First-principles data

| Crystal | Symmetry | Case | Theory | Remark | Result |
|---|---|---|---|---|---|
| Ta<sub>3</sub>PbS<sub>6</sub> | P6<sub>3</sub>/mcm | r2SCAN structure | PBEsol + Boltzmann transport with a constant mean free path | the same calculation in r2SCAN missed its lab check; so anisotropic that a polycrystal's value can lie far from the mean | ordinary Hall effect (OHE) coefficient in a weak a-axis magnetic field at 295 K (negative for electrons) 9.02 ×10⁻¹⁰ m³/C; normal Hall coefficient at 295 K in a weak magnetic field parallel to c (negative for n-type conduction) 15.8 ×10⁻¹⁰ m³/C; directional mean of the ordinary Hall coefficient for ω<sub>cτ</sub> ≪ 1 at 295 K (R<sub>H</sub> < 0 for electrons) 11.3 ×10⁻¹⁰ m³/C |
| beta-SiC | - | silicon-site vacancy (VSi), 3C polytype, charge +1, spin 1/2, about C2v symmetry, nucleus: C with 4 Si at 1.88 to 1.89 Å, 2.93 Å from the atom with the most spin, mean of 2 alike | DD-PBE0 on HSE06 geometries | a lower, rearranged state exists; the state is in doubt; may be spin-contaminated | isotropic HFCC for ¹³C 15.0 MHz; b(¹³C) (where A∥ = a + 2b) 4.25 MHz; Voronoi atomic spin population ρ 0.039 electrons |
| gas-phase reaction Rh(EtCp)(C2H4)2 + NH3 → Rh(NH2)(C2H4)2 + EtCpH | - | - | r2SCAN-D4//PBE0-D3(BJ) | not checked against measurements; the saddle lies below the separated products; the barrier from the reactants' complex may be much higher | enthalpy of activation, ΔH‡, at T = 298 K for a single step, with separated reactants as the zero of enthalpy 140.4 kJ mol⁻¹ |
| a free-standing (110) film of 6 cation layers cut from tetragonal (P42/nmc) Hf0.5Zr0.5O2 | - | indexed on a 3.6 × 3.6 × 5.2 Å cell, Hf and Zr in alternate planes, with 1 × (3 O replaced by 2 N) on each face per 26 Å² cell | r2SCAN+rVV10 | not checked against measurements; the film left that phase as it relaxed, and what it became depends on the search | average Bader charge per cation in cation layer 1 from the higher-E<sub>vac</sub> surface 2.47 e; average Bader charge per cation in cation layer 2 from the higher-E<sub>vac</sub> surface 2.57 e; average Bader charge per cation in cation layer 3 from the higher-E<sub>vac</sub> surface 2.67 e; average Bader charge per cation in cation layer 4 from the higher-E<sub>vac</sub> surface 2.67 e; average Bader charge per cation in cation layer 5 from the higher-E<sub>vac</sub> surface 2.57 e; average Bader charge per cation in cation layer 6 from the higher-E<sub>vac</sub> surface 2.47 e |
| Cl-terminated Si(100)-(2×1), one Cl per dimer atom | - | etch step (*Ge)SiCl3 + Cl(g) → *Ge• + SiCl4(g) (Cl• breaking the last Si-Ge back bond, from the Si side; once the site has reacted with 2 Cl2; Ge in place of two of the site's Si neighbours), 1.18 nm² cell | r2SCAN+rVV10 | this method missed its lab check on barriers; includes the strain of a crowded layer; semilocal DFT tends to lower or remove radicals' barriers; without the halogen atom's spin-orbit coupling | saddle-point energy relative to the separated reactants 0.03 eV |
| amorphous In-Ga-Zn-O (In:Ga:Zn = 1:1:4) | - | Zn atom (bonded to 4 O at 1.92 to 1.97 Å), defect-free, quenched sample 2 | HSE06 on r2SCAN geometries | such values missed their lab check; a learned potential made the glass | QCC C_Q for Zn-67 -15.4 MHz |
| beta-Si<sub>3</sub>N<sub>4</sub> | - | titanium substitutional on silicon adjacent to a nitrogen-site vacancy (TiSi–VN), charge -3, spin 1, on the N site with 3 Si at a mean 1.74 Å, about Cs symmetry, nucleus: Si with 4 N at 1.67 to 1.74 Å, 4.96 Å from the atom with the most spin, mean of 2 alike | DD-PBE0 on HSE06 geometries | the ground state is unsure; the isotropic part lacks core polarization | A<sub>iso</sub>(²⁹Si) -7.62 MHz; ²⁹Si dipolar hyperfine coupling T (A∥ = a<sub>iso</sub> + 2T) -0.51 MHz |
| beta-Ga<sub>2</sub>O<sub>3</sub> | - | carbon substitutional on oxygen adjacent to an oxygen-site vacancy (CO–VO), charge 0, on the Ga site with 4 O at 1.84 to 1.87 Å, the O site with 3 Ga at 1.84 to 1.94 Å and the O site with 4 Ga at 1.87 to 2.07 Å, atom: O with 4 Ga at 1.82 to 2.23 Å, 2.7 Å from the defect | HSE06 ΔSCF on r2SCAN geometries | such values missed their lab check | O 1s XPS chemical shift vs. the equivalent site in the defect-free crystal -0.86 eV; ΔE<sub>B</sub>(O 1s) relative to the perfect-crystal O site average -0.76 eV |
| rutile TiO<sub>2</sub> | - | (101) film strained 50% of the way to the lattice of MoO2, space group P1 | r2SCAN+rVV10 | not checked against measurements; its symmetry isn't settled | strain-induced energy change ΔE from the zero-stress state 28.8 meV per formula unit; average in-plane normal stress (positive in tension) 6.6 GPa; imposed in-plane lattice strain via the basal cell edge (+ = tensile) 2.88 %; film in-plane strain set through cell parameter c (positive in tension) -2.88 % |
| reaction SiH4* → SiH3* + H* on Si-terminated tetragonal MoSi2(112) precovered with 4.0 N(CH3)2 per nm² | - | 1.24 nm² cell | harmonic transition-state theory on RPBE//rev-vdW-DF2 | the saddle has no imaginary mode on a rigid slab; the reactant is unbound in this method, so this means little | log10(k<sub>1</sub>/s⁻¹), forward step, T = 200 °C -5.3; log10(k<sub>1</sub>/s⁻¹), forward step, T = 300 °C -2.6; log10(k<sub>1</sub>/s⁻¹), forward step, T = 400 °C -0.6 |
| gaseous MnF3 | - | name: manganese trifluoride | ωB97M-V//ωB97X-D3(BJ) | not checked against measurements; the double hybrid and the other functionals disagree | IP_vert 12.69 eV |
| reaction RhCp(CO)2* + O* → RhCp(CO)* + CO2* on Rh(111) precovered with 10.2 O per nm² | - | 1.57 nm² cell | RPBE//rev-vdW-DF2 | - | reaction barrier referenced to the separately adsorbed reactants 1.26 eV |
| gas-phase reaction ZrCl3(NiPr2) → ZrHCl3 + iPrN=CMe2 | - | - | transition-state theory on PBE0-D3(BJ) | not checked against measurements; the saddle lies below the separated products | log10(k∞/s⁻¹) at 200 °C -5.8; log10(k∞/s⁻¹) at 300 °C -2.4; log10(k∞/s⁻¹) at 400 °C 0.0 |
| arsenic substituted for silicon at the (113) twin boundary in C54-structured TiSi<sub>2</sub> | - | substituting on the most compressed Si site, one solute atom per 0.72 nm², with a the shortest axis and c the longest | DFT-r2SCAN | not checked against measurements | segregation energy E<sub>seg</sub> (zero: solute substituting in bulk TiSi<sub>2</sub>, negative: bound) 0.09 eV |
| H interstitial in 3:1:1 (In:Ga:Zn) amorphous In-Ga-Zn oxide | - | mean over samples | HSE06 + transition-state theory with r2SCAN prefactors | a learned potential made the glass; the activation energy is too high, to judge by measurements | activation energy for defect diffusion (charge +1, 100–400 °C) 1.28 eV |
| amorphous Al2O3 with 7.2 OH per nm² | - | reaction O-H* + MoO2Cl2 → O-MoO2Cl* + HCl at a full inhibitor layer of aniline (bound by aniline + OH* → C6H6N* + H2O; 4.5 per nm²), less one molecule per cell,, 1.11 nm² cell | r2SCAN+rVV10 | not checked against measurements; a structure isn't fully relaxed; one patch of a glass that a learned potential made; the slab has a lower form | ΔE<sub>rxn</sub> (separated reactants → separated products) 0.13 eV |
| a Ga dangling bond (backed by two As and one O) near the interface of Al2O3 on cation-terminated In0.5Ga0.5As(001) | - | 0.5 Å into the In0.5Ga0.5As from interface 2, the lower cation-terminated (001) face of In0.5Ga0.5As against Al2O3, total charge 0, reaction: Ga• + HCl → Ga-Cl + H | DFT-r2SCAN | one path at one site in one model; the dangling bond's spin starts on another atom; the released atom ends up bonded, not free; not checked against measurements | E<sub>TS</sub> − E<sub>IS</sub> 0.06 eV |
| gas-phase reaction Ga(tBu)3 + HF → Ga(tBu)2F + isobutane | - | - | PBE0-D3(BJ) | not checked against measurements; the barrier from the reactants' complex may be much higher | enthalpy of activation, ΔH‡, at T = 298 K for a single step, with separated reactants as the zero of enthalpy 4.5 kJ mol⁻¹; ΔS<sub>act</sub> at 298 K, 1 bar (one step, reactants at infinite separation) -143 J/(mol K) |
| amorphous InGaZnO4 of low density (5.53 g/cm³) | - | O atom (bonded to 3 In; 3.23 Å from the defect) at an O vacancy (charge 0; the missing O was bonded to 2 In and 2 Zn; nearest metals In at 1.6 Å, In at 1.9 Å, Zn at 2.4 Å, Zn at 3.1 Å and Ga at 3.6 Å) | DFT-r2SCAN | not checked against measurements; a learned potential made the glass; with the core hole its sign may differ | initial-state contribution to the O 1s binding energy shift from the average over O atoms in the defect-free film -0.81 eV; ΔE<sub>B</sub>(O 1s, initial state) with respect to the same site in the defect-free cell -0.19 eV |
| Ni<sub>2</sub>Si | Pnma | slip along [100] on the (001) plane, between atomic planes 0.64 Å apart, axes b < a < c | DFT-r2SCAN | not checked against measurements | unstable SFE with out-of-plane relaxation only 1562 mJ/m²; normalised shear displacement at the peak of the γ-line, out-of-plane relaxation only 0.62; maximum restoring stress, relaxation along the plane normal only 15.56 GPa |
| amorphous MoO3 with 4.1 OH per nm² (a model of molybdenum's native oxide) | - | reaction Hf(NMe2)4 → Hf(NMe2)3* + NMe2* (Hf(NMe2)4 = tetrakis(dimethylamido)hafnium) at a full inhibitor layer of acetic acid (bound by AcOH + OH* → C2H3O2* + H2O; 4.1 per nm²), less one molecule per cell,, 1.46 nm² cell | HSE06-D3(BJ)//r2SCAN+rVV10 | not checked against measurements; from a constrained structure, not a true saddle; its electronic state is in doubt; one patch of a glass that a learned potential made; the reference layer relaxed to a lower form | activation barrier from the adsorbed state 0.49 eV |
| clean Cu(111) | - | tetrakis(dimethylamido)hafnium adsorbed on a full inhibitor layer of hexanethiol (bound by HexSH → C6H13S* + ½ H2; 6.1 per nm²), less one molecule per cell,, 1.48 nm² cell, gas at 10 Pa | transition-state theory on r2SCAN+rVV10 | not checked against measurements; with estimated vibrations | base-10 logarithm of the equilibrium fractional coverage of the intact adsorbate at 250 °C, without reactions -10.6 |
| gaseous Al(CH3CH(CH2)CH3)2(EtCp) | - | 10 Pa in 100 Pa of N2 | unimolecular rate theory on r2SCAN-D4//PBE0-D3(BJ) | the same calculation in ωB97M-V missed its lab check on main-group rates | log10 of the total unimolecular decomposition rate constant in s⁻¹ at 100 °C, one-step channels -3.9; log10 of the total unimolecular decomposition rate constant in s⁻¹ at 200 °C, one-step channels -0.3; log10 of the total unimolecular decomposition rate constant in s⁻¹ at 300 °C, one-step channels 2.1; log10 of the total unimolecular decomposition rate constant in s⁻¹ at 400 °C, one-step channels 3.8; thermal decomposition temperature, defined by k = 0.01 s⁻¹ for total one-step unimolecular decomposition 145 °C |
| amorphous In-Ga-Zn oxide (In:Ga:Zn = 3:1:2) | - | In atom (bonded to 6 O at 2.07 to 2.52 Å), defect-free, quenched sample 4 | DFT-r2SCAN | such values missed their lab check, which had only other elements; a learned potential made the glass | ¹¹⁵In nuclear quadrupole coupling constant (C_Q) -246 MHz; EFG asymmetry parameter η 0.48 |